{"compound": "β-Si3N4(0001) with 6.0 NH2 and 6.0 NH per nm²", "system": "reaction N-H* + Cu(hfac)(vtms) → N-Cu(vtms)* + Hhfac (first ligand exchange; vtms = vinyltrimethylsilane), 1.50 nm² cell", "method": "HSE06-D3(BJ)//r²SCAN+rVV10", "remark": "r2SCAN+rVV10 missed its lab check on barriers; the saddle may be that of another motion", "activation energy from the adsorbed state [eV]": 2.02, "ΔE‡ relative to separated reactants [eV]": 0.64, "activation barrier for the reverse reaction, starting from the adsorbed products [eV]": 0.09, "overall E_a (max. rise from any state to a later state, incl. desorption) [eV]": 2.49}
{"compound": "hydroxylated β-Ga2O3(010) surface (5.8 terminal OH nm⁻², 5.8 bridging OH nm⁻²)", "system": "reaction O-H* + Ga(acac)3 → O-Ga(acac)2* + Hacac (first ligand exchange), 1.37 nm² supercell", "method": "RPBE//r²SCAN+rVV10", "remark": "r2SCAN+rVV10 missed its lab check on barriers", "activation energy from the adsorbed state [eV]": 1.61, "apparent activation energy (TS relative to the separated reactants) [eV]": 2.26, "reverse barrier (from the adsorbed state) [eV]": 0.57}
{"compound": "GaN(0001), with three F for every four top Ga atoms", "system": "ligand transfer F* + SiCl2(CH3)2 → Cl* + SiFCl(CH3)2, which hands Cl to a top Ga atom (originally bonded to 3 N and 3 F), 1.40 nm² cell", "method": "r²SCAN+rVV10", "remark": "this method missed its lab check on barriers; a higher saddle may lie on the way; other bonds change too; the polar slab has an unscreened field", "activation energy from the adsorbed state [eV]": 0.44, "energy of the transition state relative to the isolated reactants [eV]": -0.98, "reverse activation barrier relative to the adsorbed products [eV]": 1.17, "overall activation barrier including product desorption (maximum energy increase from any state to a subsequent one) [eV]": 1.33}
{"compound": "amorphous HfF4", "system": "ligand transfer F* + Zn(CH3)2 → CH3* + ZnF(CH3), which hands CH3 to a top Hf atom (originally bonded to 6 F), 1.39 nm² cell", "method": "ωB97M-V//r²SCAN+rVV10", "remark": "r2SCAN+rVV10 missed its lab check on barriers; one site of one small amorphous model", "activation barrier from the start of the path [eV]": 0.07, "energy of the transition state relative to the isolated reactants [eV]": -0.43, "reverse activation barrier relative to the adsorbed products [eV]": 0.24, "overall activation barrier including product desorption (maximum energy increase from any state to a subsequent one) [eV]": 1.87}
{"compound": "clean GaP(110)", "system": "etch step (*P)2(*PH)GaCl → the surface without it + GaCl(g) (GaCl leaving; once the site has reacted with 1 HCl), 1.25 nm² supercell", "method": "rev-vdW-DF2//r²SCAN+rVV10", "remark": "not checked against measurements; a spin crossing wasn't calculated; a structure isn't fully relaxed; it's only for a move to another site; its electronic state is in doubt; the saddle may be that of another motion", "activation energy [eV]": 2.69, "reverse activation barrier relative to the adsorbed products [eV]": 1.14}
{"compound": "otherwise hydrogen-terminated Ge(110) surface", "system": "reaction B(CH3)3(g) → B(CH3)2* + CH3* (dissociative adsorption) at two bonded surface atoms (bare Ge and bare Ge), 1.36 nm² supercell", "method": "HSE06-D3(BJ)//r²SCAN+rVV10", "remark": "r2SCAN+rVV10 missed its lab check on barriers", "activation energy from the adsorbed state [eV]": 0.76, "apparent activation energy (TS relative to the separated reactants) [eV]": 0.30, "E_a,rev [eV]": 1.60, "maximum uphill energy along the reaction pathway, from any state to any later one [eV]": 0.76}
{"compound": "hydroxylated α-quartz SiO2(0001) (9.7 geminal silanols/nm²)", "system": "etch step (*O)SiCl3 + HCl(g) + H2O(g) → *OH + H2O(g) + SiCl4(g) (HCl breaking the last Si-O back bond, with H2O as the proton's relay; once the site has reacted with 1 HCl), cell area 1.44 nm²", "method": "r²SCAN+rVV10", "remark": "this method missed its lab check on barriers; a higher saddle may lie on the way; a proton is already shared or passed in the adsorbed state", "activation energy from the adsorbed state [eV]": 1.40}
{"compound": "clean La2O3(0001) (hexagonal polymorph)", "system": "etch step *LaBr2 + HBr(g) → *LaBr2-Br + H (on 1 O), where Br is shared with La (HBr splitting its H-Br bond; once the site has reacted with 2 HBr), cell area 1.20 nm²", "method": "rev-vdW-DF2//r²SCAN+rVV10", "remark": "not checked against measurements; a barrierless path may exist; a lower path may exist; the saddle may be that of another motion", "activation energy from the adsorbed state [eV]": 0.03, "E(TS) − E(separated reactants) [eV]": -0.30, "E_a,rev [eV]": 1.73}
{"compound": "clean In0.5Ga0.5As(110) surface", "system": "etch step CH3Cl(g) → CH3 (on 1 As) + Cl (on 1 In) (CH3Cl breaking its C-Cl bond), cell area 1.46 nm²", "method": "HSE06-D3(BJ)//r²SCAN+rVV10", "remark": "not checked against measurements; the alloy is an ordered stand-in", "activation energy from the adsorbed state [eV]": 0.76, "E(TS) − E(separated reactants) [eV]": 0.15, "E_a,rev [eV]": 1.67, "largest energy rise from any state to a later one on the reaction profile (overall barrier) [eV]": 0.76}
{"compound": "chlorinated α-Al2O3(0001) carrying 5.1 terminal Cl and 5.1 μ-OH groups per nm²", "system": "reaction O-H* + BCl3 → O-BCl2* + HCl (first ligand exchange), cell area 1.37 nm²", "method": "rev-vdW-DF2//r²SCAN+rVV10", "remark": "r2SCAN+rVV10 missed its lab check on barriers", "activation energy from the adsorbed state [eV]": 1.78, "ΔE‡ relative to separated reactants [eV]": 1.57, "overall E_a (max. rise from any state to a later state, incl. desorption) [eV]": 1.78}
{"compound": "clean InAs(110) surface", "system": "reaction PH3(g) → PH2* + H* (dissociative adsorption; PH2 goes to the In atom and H to the As atom) at two bonded surface atoms (bare In and bare As), 1.57 nm² supercell", "method": "HSE06-D3(BJ)//r²SCAN+rVV10", "remark": "r2SCAN+rVV10 missed its lab check on barriers", "activation energy from the adsorbed state [eV]": 1.44, "apparent activation energy (TS relative to the separated reactants) [eV]": 0.62, "E_a,rev [eV]": 1.22}
{"compound": "hydrogen-passivated Si(100)-2×1 surface with one H bonded to each dimer Si atom", "system": "reaction Si-H* + BEt3 → Si-BEt2* + C2H6 (ligand exchange on a hydrogen-ended surface), cell area 1.18 nm²", "method": "HSE06-D3(BJ)//r²SCAN+rVV10 with a ωB97M-V cluster correction", "remark": "not checked against measurements", "activation energy from the adsorbed state [eV]": 1.12, "ΔE‡ relative to separated reactants [eV]": 0.57, "activation barrier for the reverse reaction, starting from the adsorbed products [eV]": 1.06, "overall E_a (max. rise from any state to a later state, incl. desorption) [eV]": 1.12}
{"compound": "clean InN(10-10) surface", "system": "reaction GeH4(g) → GeH3* + H* (dissociative adsorption; GeH3 goes to the In atom and H to the N atom) at two bonded surface atoms (bare In and bare N), 1.61 nm² supercell", "method": "r²SCAN+rVV10", "remark": "this method missed its lab check on barriers; the saddle may be that of another motion", "activation energy from an intermediate [eV]": 1.36, "apparent activation energy (TS relative to the separated reactants) [eV]": -0.29, "E_a,rev [eV]": 2.29}
{"compound": "clean AlN(10-10) surface", "system": "reaction N2H4(g) → NH2* + NH2* (dissociative adsorption; NH2 goes to the Al atom and NH2 to the N atom) at two bonded surface atoms (bare Al and bare N), 1.23 nm² supercell", "method": "r²SCAN+rVV10", "remark": "this method missed its lab check on barriers; a lower path may exist; a spin crossing wasn't calculated; one fragment hasn't reached its own site", "activation energy from the adsorbed state [eV]": 1.32, "apparent activation energy (TS relative to the separated reactants) [eV]": -1.38}
{"compound": "pristine anatase TiO2(001)", "system": "etch step CH3F(g) → CH3 (on 1 O) + F (on 1 Ti), with the surface's Ti-O parted (CH3F breaking its C-F bond), 1.28 nm² supercell", "method": "rev-vdW-DF2//r²SCAN+rVV10", "remark": "not checked against measurements; a higher saddle may lie on the way; the saddle covers only a later part of the step; the surface is metastable, as it has a lower form", "activation energy from the adsorbed state [eV]": 1.15, "energy of the transition state relative to the isolated reactants [eV]": 0.60}
{"compound": "Mo(110) bearing 8.0 terrace F per nm²", "system": "etch step *MoF5 + *F → MoF6(g) (the Mo is an adatom, and takes F from the terrace), 1.12 nm² supercell", "method": "RPBE//r²SCAN+rVV10", "remark": "not checked against measurements; a higher saddle may lie on the way; a lower path may exist; the saddle may be that of another motion", "activation energy [eV]": 1.42, "overall activation barrier including product desorption (maximum energy increase from any state to a subsequent one) [eV]": 2.16}
{"compound": "OH-functionalized amorphous InGaZnO4 (6.9 groups/nm²)", "system": "reaction OH* + AcOH → OAc* + H2O (surface group's replacement), cell area 1.16 nm²", "method": "HSE06-D3(BJ)//r²SCAN+rVV10", "remark": "not checked against measurements; one patch of a glass that a learned potential made", "activation energy from the adsorbed state [eV]": 0.03, "ΔE‡ relative to separated reactants [eV]": -1.20, "activation barrier for the reverse reaction, starting from the adsorbed products [eV]": -0.02, "overall E_a (max. rise from any state to a later state, incl. desorption) [eV]": 0.69}
{"compound": "hydrogenated amorphous silicon, with 10% H (modelled as H12Si108)", "system": "reaction Si-H + HCl → Si-Cl + H2 of one molecule with one Si-H bond, at one 1.5 Å bond picked for a low product, with the attacked Si bonded to 1 H and 3 Si, and the leaving H to 1 Si", "method": "rev-vdW-DF2 on r²SCAN+rVV10 geometries", "remark": "barely checked against measurements; a learned potential made the glass; probably about 0.2 eV too low, to judge by coupled cluster on molecules", "barrier height from the molecule's lowest-energy configuration adjacent to the bond [eV]": 0.72}
{"compound": "hydroxylated (110) face of rutile SnO2 with 4.7 terminal OH and 4.7 bridging OH per nm²", "system": "reaction O-In(NMe2)2* + H2O → O-In(NMe2)(OH)* + HNMe2 (co-reactant's ligand exchange; following O-H* + In(NMe2)3 → O-In(NMe2)2* + HNMe2; the grafted In is bonded to one O and one OH of the surface), 1.29 nm² supercell", "method": "RPBE//r²SCAN+rVV10", "remark": "r2SCAN+rVV10 missed its lab check on barriers; sensitive to the slab's thickness; the starting fragment isn't quite the equation's", "activation energy from the adsorbed state [eV]": 0.30, "apparent activation energy (TS relative to the separated reactants) [eV]": -0.06, "E_a,rev (from adsorbed products) [eV]": 0.57, "effective energy barrier including the desorption step (largest climb from any state to any later state) [eV]": 0.30}
{"compound": "Ge(001) surface with a 2×1 surface unit cell and H termination", "system": "reaction SnCl4(g) + H* → SnCl3* + HCl(g) (exchange with a surface group; the two bonds swap partners) at a surface Sn atom next to Ge, 2.56 nm² supercell", "method": "rev-vdW-DF2//r²SCAN+rVV10", "remark": "not checked against measurements", "activation energy from the adsorbed state [eV]": 0.97, "apparent activation energy (TS relative to the separated reactants) [eV]": 0.60, "E_a,rev (from adsorbed products) [eV]": 1.50, "effective energy barrier including the desorption step (largest climb from any state to any later state) [eV]": 0.97}
{"compound": "clean GaSb(110) surface", "system": "reaction Mg (adatom) + Ga (top layer) → Mg (top layer) + Ga (adatom) (an adatom's exchange into the top layer), 1.58 nm² supercell", "method": "HSE06-D3(BJ)//r²SCAN+rVV10", "remark": "not checked against measurements", "activation energy (largest minimum-to-saddle rise) [eV]": 0.78, "barrier of the reverse reaction, largest rise from a local minimum to a saddle point [eV]": 0.64}
{"compound": "amorphous TeO2", "system": "reaction Te-O + NH3 → Te-NH2 + H-O of one molecule with one Te-O bond, at one 2.03 Å bond picked as typical, with the attacked Te bonded to 4 O, and the leaving O to 2 Te at an angle of 123° to the bond", "method": "r²SCAN on r²SCAN+rVV10 geometries", "remark": "barely checked against measurements; a learned potential made the glass; other bonds change too; probably about 0.2 eV too low, to judge by coupled cluster on molecules; includes the molecule's move from another atom, where it may react more easily; the attacked bond doesn't fully break", "barrier height from the molecule's lowest-energy configuration adjacent to the bond [eV]": 2.40}
{"compound": "diamond(100)-(2×1), with one F on each dimer atom", "system": "etch step H(g) → H (on its neighbour C), with the surface's C-C parted (the first reaction of H• near the C-C back bond of (*C)2(*CF)CF), 1.01 nm² cell", "method": "ωB97M-V//r²SCAN+rVV10 with a CCSD(T) cluster correction", "remark": "this method missed its lab check on barriers; a higher saddle may lie on the way; another bond may react more easily; semilocal DFT tends to lower or remove radicals' barriers", "activation energy from the adsorbed state [eV]": 1.70, "energy of the transition state relative to the isolated reactants [eV]": 1.69, "reverse reaction barrier [eV]": 0.95}
{"compound": "Si0.5Ge0.5(100)-(2×1), with one Cl on each dimer atom", "system": "etch step (*Si)SiCl3 + HCl(g) → *SiH + SiCl4(g) (HCl breaking the last Si-Si back bond; once the site has reacted with 2 HCl), at the Si that starts bonded to Cl at 2.04, Cl at 2.04, Cl at 2.04 and Si at 2.38 Å, whose 2.38 Å bond breaks, 1.22 nm² cell", "method": "r²SCAN+rVV10", "remark": "this method missed its lab check on barriers; a higher saddle may lie on the way; a lower path may exist; includes the strain of a crowded layer; one random arrangement of the alloy", "activation energy from the adsorbed state [eV]": 1.90, "E(TS) − E(separated reactants) [eV]": 1.73, "overall E_a (max. rise from any state to a later one, incl. desorption) [eV]": 1.90}
{"compound": "clean GaAs(110), strained by +1.5% in its plane", "system": "reaction AsH3(g) → AsH2* + H* (dissociative adsorption; AsH2 goes to the Ga atom and H to the As atom) at two bonded surface atoms (bare Ga and bare As), 1.39 nm² cell", "method": "HSE06-D3(BJ)//r²SCAN+rVV10", "remark": "r2SCAN+rVV10 missed its lab check on barriers", "activation energy from the adsorbed state [eV]": 1.20, "apparent activation energy (TS relative to the separated reactants) [eV]": 0.36, "E_a,rev [eV]": 1.31}
{"compound": "MgAl2O4 glass", "system": "reaction Al-O + HF → Al-F + H-O of one molecule with one Al-O bond, at one 1.76 Å bond of the attacked AlO4 unit, selected for low transition-state energy, the leaving O bound to 2 Al and 1 Mg at 109° and 151° from the bond", "method": "PBE0-D3(BJ) on r²SCAN+rVV10 geometries", "remark": "barely checked against measurements; a learned potential made the glass; other bonds change too; probably about 0.2 eV too low, to judge by coupled cluster on molecules; the search is unsure in glasses with a metal; includes the molecule's move from another atom, where it may react more easily; the attacked bond doesn't fully break; a higher saddle may lie on the way", "barrier height from the molecule's lowest-energy configuration adjacent to the bond [eV]": 0.11}
{"compound": "clean InP(110) surface", "system": "reaction Te(C2H5)2(g) → TeC2H5* + C2H5* (dissociative adsorption; TeC2H5 goes to the In atom and C2H5 to the P atom) at two bonded surface atoms (bare In and bare P), cell area 1.47 nm²", "method": "RPBE//r²SCAN+rVV10", "remark": "r2SCAN+rVV10 missed its lab check on barriers", "activation energy from the adsorbed state [eV]": 1.65, "ΔE‡ relative to separated reactants [eV]": 1.38, "E_a,rev [eV]": 1.87}
{"compound": "otherwise clean GaSb(110) surface", "system": "reaction Ga(C2H5)2* → GaC2H5* + H* + C2H4(g) (β-hydride elimination; the group's β H atom goes to a surface Ga atom that is three or more bonds from its site) at two bonded surface atoms (Ga-H and Sb-Ga(C2H5)2), 1.58 nm² supercell", "method": "rev-vdW-DF2//r²SCAN+rVV10", "remark": "not checked against measurements", "activation energy [eV]": 1.29, "E_a,rev (from adsorbed products) [eV]": 0.49, "effective energy barrier including the desorption step (largest climb from any state to any later state) [eV]": 1.30}
{"compound": "β-ZrF4(100)", "system": "ligand transfer F* + Ga(CH3)3 → CH3* + GaF(CH3)2, which hands CH3 to a top Zr atom (originally bonded to 6 F), 1.54 nm² cell", "method": "HSE06-D3(BJ)//r²SCAN+rVV10", "remark": "r2SCAN+rVV10 missed its lab check on barriers; a higher saddle may lie on the way; a lower path may exist", "activation energy from the adsorbed state [eV]": 0.14, "energy of the transition state relative to the isolated reactants [eV]": -0.69, "reverse activation barrier relative to the adsorbed products [eV]": 0.20}
{"compound": "otherwise clean AlSb(110) surface", "system": "reaction PH3(g) + CH3* → PH2* + CH4(g) (exchange with a surface group; the molecule's H atom bonds to the surface group's C atom, and the rest of the molecule stays on the surface) at a surface Al atom, adjacent Sb-H group, surface supercell of 1.61 nm²", "method": "HSE06-D3(BJ)//r²SCAN+rVV10", "remark": "not checked against measurements; the barrier may be largely the molecule's release from another site", "activation energy from the adsorbed state [eV]": 1.31, "apparent activation energy (TS relative to the separated reactants) [eV]": 0.06, "E_a,rev (from adsorbed products) [eV]": 0.81}
{"compound": "Hf2Si2O5N2 glass", "system": "reaction Si-O + HCl → Si-Cl + H-O of one molecule with one Si-O bond, scission of one 1.61 Å bond chosen for its low-lying transition state, with 3 O and 1 N around the attacked silicon and 2 Si subtending 176° at the leaving oxygen", "method": "rev-vdW-DF2 on r²SCAN+rVV10 geometries", "remark": "barely checked against measurements; a learned potential made the glass; probably about 0.2 eV too low, to judge by coupled cluster on molecules; the search is unsure in glasses with a metal; includes the molecule's move from another atom, where it may react more easily; the attacked bond doesn't fully break; a higher saddle may lie on the way", "barrier height from the molecule's lowest-energy configuration adjacent to the bond [eV]": 0.69}
{"compound": "phosphosilicate glass with one P to eight Si (modelled as Si32P4O74)", "system": "reaction P=O + HCl → P(Cl)-OH of one molecule with one P=O bond, at the bond with the lowest transition state found", "method": "r²SCAN+rVV10", "remark": "barely checked against measurements; the glass is a bond-switching model; probably about 0.2 eV too low, to judge by coupled cluster on molecules", "barrier height from the molecule's lowest-energy configuration adjacent to the bond [eV]": 1.10}